r²SCAN gives Ba2YCu4O8 (space group Cmmm) a largest spin moment within a sphere of 0.48 μB.